Simulation summary

formula & system & functional & remark & nuclear quadrupole coupling constant C_Q of ⁷¹Ga [MHz] \\
\hline
InGaZnO4 with an amorphous structure & Ga atom (bonded to 4 O; 3.01 Å from the defect) at an O vacancy (charge +2; the missing O was bonded to 2 In and 1 Ga; nearest metals In at 2.3 Å, In at 2.5 Å, Ga at 3.0 Å, In at 3.2 Å and Ga at 3.4 Å) & HSE06 on r2SCAN geometries & such values missed their lab check; a learned potential made the glass & 28.5 \\